crystal, system, method, remark, result
a-SiO2 slab with 4.1 surface OH per nm², "reaction O-H* + Hf(NMe2)4 → O-Hf(NMe2)3* + HNMe2 (Hf(NMe2)4 = tetrakis(dimethylamido)hafnium) at a full inhibitor layer of acetic acid (bound by AcOH + OH* → C2H3O2* + H2O; 3.4 per nm²), less one molecule per cell,, 10 Pa gas pressure, 1.45 nm² cell", transition-state theory on rev-vdW-DF2//r2SCAN+rVV10, not checked against measurements; one patch of a glass that a learned potential made; the slab has a lower form; with estimated vibrations, Arrhenius activation energy for product desorption into the gas phase at 250 °C 0.74 eV; decadic logarithm of the rate constant for release of the gaseous product from the surface in s⁻¹ at 250 °C 9.7
amorphous TiO2 with 4.1 OH per nm², "reaction C4H12NOSi* + H2O → C4H13NOSi + OH* at a full inhibitor layer of bis(dimethylamino)dimethylsilane (bound by SiMe2(NMe2)2 + H* → SiC4H12N* + C2H7N; 2.0 per nm²), 1.46 nm² cell, gas at 10 Pa", transition-state theory on r2SCAN+rVV10, this method missed its lab check on layers' densities and losses; one patch of a glass that a learned potential made, "Arrhenius activation energy for product desorption into the gas phase at 250 °C 1.51 eV; log₁₀ of the Arrhenius prefactor for desorption of the gaseous reaction product, in s⁻¹, at 250 °C 20.5; decadic logarithm of the rate constant for release of the gaseous product from the surface in s⁻¹ at 250 °C 6.0"
hydroxylated m-ZrO2(-111) with 4.5 bridging OH/nm², "reaction O-H* + Si(nPr)(OMe)3 → O-Si(nPr)(OMe)2* + MeOH (Si(nPr)(OMe)3 = trimethoxy(propyl)silane), 10 Pa gas pressure, 1.33 nm² cell", transition-state theory on optB88-vdW//r2SCAN+rVV10, not checked against measurements, Arrhenius activation energy for product desorption into the gas phase at 250 °C 0.83 eV; decadic logarithm of the rate constant for release of the gaseous product from the surface in s⁻¹ at 250 °C 8.8
a-HfO2 slab with 6.7 surface OH per nm², "reaction O-H* + EtI → O-C2H5* + HI (EtI = iodoethane), 10 Pa gas pressure, 1.19 nm² cell", transition-state theory on optB88-vdW//r2SCAN+rVV10, not checked against measurements; one patch of a glass that a learned potential made, Arrhenius activation energy for product desorption into the gas phase at 250 °C 0.41 eV; decadic logarithm of the rate constant for release of the gaseous product from the surface in s⁻¹ at 250 °C 11.2
a-Al2O3 slab with 7.2 surface OH per nm², "reaction [C6H6N]* + Mo(PhEt)2 → [C6H6N]Mo(PhEt)* + PhEt (Mo(PhEt)2 = bis(ethylbenzene)molybdenum) at a full inhibitor layer of aniline (bound by aniline + OH* → C6H6N* + H2O; 4.5 per nm²), 10 Pa gas pressure, 1.11 nm² cell", transition-state theory on HSE06-D3(BJ)//r2SCAN+rVV10, not checked against measurements; one patch of a glass that a learned potential made; the slab has a lower form; with estimated vibrations, Arrhenius activation energy for product desorption into the gas phase at 250 °C 0.55 eV; decadic logarithm of the rate constant for release of the gaseous product from the surface in s⁻¹ at 250 °C 11.4
amorphous Si3N4 with 4.3 NH2 and 4.3 NH per nm², "reaction Mo(cht)(CO)3 → Mo(cht)(CO)2* + CO (Mo(cht)(CO)3 = tricarbonyl(cycloheptatriene)molybdenum) at a full inhibitor layer of butanal (bound by butanal → C4H8O*; 0.9 per nm²), 1.16 nm² cell, gas at 10 Pa", transition-state theory on r2SCAN+rVV10, not checked against measurements; its edge-sharing tetrahedra may be unusually reactive; one patch of a glass that a learned potential made; the slab has a lower form; with estimated vibrations, "Arrhenius activation energy for product desorption into the gas phase at 250 °C 0.14 eV; log₁₀ of the Arrhenius prefactor for desorption of the gaseous reaction product, in s⁻¹, at 250 °C 13.6; decadic logarithm of the rate constant for release of the gaseous product from the surface in s⁻¹ at 250 °C 12.3"
"Cu2O(100) model of the Cu native oxide, with 5.6 bridging OH sites per nm²", "reaction O-H* + Si(nPr)(OMe)3 → O-Si(nPr)(OMe)2* + MeOH (Si(nPr)(OMe)3 = trimethoxy(propyl)silane), 10 Pa gas pressure, 1.43 nm² cell", transition-state theory on HSE06-D3(BJ)//r2SCAN+rVV10, not checked against measurements, Arrhenius activation energy for product desorption into the gas phase at 250 °C 0.43 eV; decadic logarithm of the rate constant for release of the gaseous product from the surface in s⁻¹ at 250 °C 12.3
clean Cu(111) surface, "reaction [C2F3O2]* + Ru(tmm)(CO)3 → [C2F3O2]Ru(tmm)(CO)2* + CO (Ru(tmm)(CO)3 = tricarbonyl(trimethylenemethane)ruthenium) at a full inhibitor layer of CF3COOH (bound by CF3COOH → C2O2F3* + ½ H2; 6.1 per nm²), 10 Pa gas pressure, 1.48 nm² cell", transition-state theory on r2SCAN+rVV10, not checked against measurements; with estimated vibrations, "Arrhenius activation energy for product desorption into the gas phase at 250 °C 0.18 eV; log₁₀ of the Arrhenius prefactor for desorption of the gaseous reaction product, in s⁻¹, at 250 °C 14.0; decadic logarithm of the rate constant for release of the gaseous product from the surface in s⁻¹ at 250 °C 12.3"
a-MoO3 surface (4.1 OH nm⁻²) representing the native oxide of molybdenum, "reaction C4H9S* → C4H8 + SH* at a full inhibitor layer of butanethiol (bound by BuSH + OH* → C4H9S* + H2O; 4.1 per nm²), surface cell area 1.46 nm²", transition-state theory on rev-vdW-DF2//r2SCAN+rVV10, "r2SCAN+rVV10 missed its lab check on layers' densities and losses; may be too low, as electrons probably enter the slab's coarsely sampled conduction band; one patch of a glass that a learned potential made", Arrhenius activation energy for product desorption into the gas phase at 250 °C 0.48 eV; decadic logarithm of the rate constant for release of the gaseous product from the surface in s⁻¹ at 250 °C 11.6
amorphous Ta2O5 with 4.7 OH per nm², "reaction O-H* + Mo(NtBu)2(NMe2)2 → O-Mo(NtBu)2(NMe2)* + HNMe2 (Mo(NtBu)2(NMe2)2 = bis(tert-butylimido)bis(dimethylamido)molybdenum), 1.27 nm² cell, gas at 10 Pa", transition-state theory on HSE06-D3(BJ)//r2SCAN+rVV10, "not checked against measurements; a lower, reacted state exists; an upper limit; one patch of a glass that a learned potential made; the slab has a lower form", Arrhenius activation energy for product desorption into the gas phase at 250 °C 0.80 eV; decadic logarithm of the rate constant for release of the gaseous product from the surface in s⁻¹ at 250 °C 10.6
"OH-terminated wz-CoO(0001), 5.7 bridge-bonded OH per nm², a model for cobalt's native oxide", "reaction Ru(EtCp)2 → C14H17Ru* + H* (by C-H scission, and then H2O leaves to the gas; Ru(EtCp)2 = bis(ethylcyclopentadienyl)ruthenium) at a full inhibitor layer of aniline (bound by aniline + OH* → C6H6N* + H2O; 3.6 per nm²), less one molecule per cell,, 10 Pa gas pressure, 1.40 nm² cell", transition-state theory on r2SCAN+rVV10, not checked against measurements; other bonds change too; the reference layer relaxed to a lower form; with estimated vibrations, "Arrhenius activation energy for product desorption into the gas phase at 250 °C 1.31 eV; log₁₀ of the Arrhenius prefactor for desorption of the gaseous reaction product, in s⁻¹, at 250 °C 17.1; decadic logarithm of the rate constant for release of the gaseous product from the surface in s⁻¹ at 250 °C 4.5"
"amorphous Si2N2O with surface coverages of 1.7 nm⁻² for NH2, 3.4 nm⁻² for OH and 3.4 nm⁻² for NH", "reaction O-H* + HfCl4 → O-HfCl3* + HCl, 10 Pa gas pressure, 1.18 nm² cell", transition-state theory on HSE06-D3(BJ)//r2SCAN+rVV10, not checked against measurements; its edge-sharing tetrahedra may be unusually reactive; one patch of a glass that a learned potential made; the adsorbed by-product has given its proton to another atom; the slab has a lower form, Arrhenius activation energy for product desorption into the gas phase at 250 °C 0.59 eV; decadic logarithm of the rate constant for release of the gaseous product from the surface in s⁻¹ at 250 °C 10.5